| Crystal | Space group | System | Method | Remark | Result |
|---|---|---|---|---|---|
| Co2Ge (dicobalt germanide) | P4/nmm | (001) facet, 17.5 Å film | HSE06 | - | net magnetization 1.18 μB/atom |
| ZrNb3V8 | P3m1 | neutral v_Nb (next to 4 Nb and 12 V), 36-atom cell | r2SCAN | - | average nearest-neighbor outward relaxation at the defect site 0.050 Å; maximum host-atom displacement 0.093 Å |
| Sc2AsPO8 | Amm2 | - | r2SCAN | - | CBM effective mass 1.06 mₑ |
| (11-20) V2CGe surface | R3m | 5.9 Å film | SevenNet-l3i5 (machine-learned potential) | - | surface energy 2.22 J/m^2 |
| La2Cu6P3 | P31m | neutral P_Cu (7-fold site), 33-atom cell, from the pure elements | HSE06 | doubtful: it includes the strain energy of another functional's geometry | formation energy E_f 0.47 eV |
| Be2Zn5Hg3Te10 | Pm | - | PBEsol | - | photon energy at which the absorption coefficient reaches 10 μm⁻¹ 1.928 eV; reflectivity at 589 nm 37.85 %; refractive index at 589 nm 4.023; extinction coefficient at 589 nm 0.813; refractive index at 193 nm 1.218; extinction coefficient at 193 nm 2.370 |
| WRhPt | I4mm | - | r2SCAN | - | density of electronic states g(E) within roughly 0.2 eV on either side of the Fermi level 0.704 states/eV per atom; average band velocity magnitude at E_F 5.324 10⁵ m/s |
| Sb3Te2 | R-3m | Se substituting for Te, 1 in 26 | PBEsol | - | density of electronic states g(E) within roughly 0.4 eV on either side of the Fermi level 0.500 states/eV per atom |